First-principles data

crystal  space group  system  functional  cell spin magnetic moment [Bohr magnetons]  largest local spin magnetic moment μ_spin [Bohr magnetons]
Pd2OCl2  I4_1/amd  substitutional N on the O site, 25% N  mTASK  1  0.147
Cd3Zn4O7  Cm  neutral Zn vacancy (site 3 of 4), 28-atom cell  r²SCAN  1.988  0.433